| Compound | Symmetry | observed | Theory | Remark | Computed electronic band gap [eV] |
|---|---|---|---|---|---|
| MnInNO | No. 26 | - | HSE06 | not the ground state | 0.0 |
| Ga5P4As | No. 160 | GaP0.8As0.2 (alloy, F-43m): band gap 2.06 eV (polycrystal, indirect, photovoltaic and luminescence) | B1WC | - | 2.1 |